Computed values

We ran HSE on monoclinic Ge3TeSe2 (Cm) and found that its calculated direct gap E_g^dir is 0.66 eV and its calculated E_g^SOC is 0.57 eV.